{"compound": "monoclinic Mg2SnHg3Se3Te3", "space_group": "Cm", "method": "DFT-PBEsol", "G_Hill [GPa]": 10.53, "E_VRH [GPa]": 28.56, "ν_VRH": 0.356, "vL (polycrystal) [km s⁻¹]": 2.765, "transverse wave speed cT in a polycrystalline solid [km s⁻¹]": 1.309}
{"compound": "orthorhombic BaSrSi", "space_group": "Pnma", "method": "DFT-HSE06", "calculated VBM–CBM gap [eV]": 0.38}
{"compound": "Mg2Zn3S3Te2", "space_group": "R3m", "system": "+2% uniaxial strain along [1-100]", "method": "PET-OMat-S (machine-learned potential)", "strain energy [meV atom⁻¹]": 1.866, "uniaxial stress (tension positive) [GPa]": 1.214}
{"compound": "cubic HfIrAl", "space_group": "F-43m", "method": "DFT-PBEsol", "bulk modulus B0 [GPa]": 155}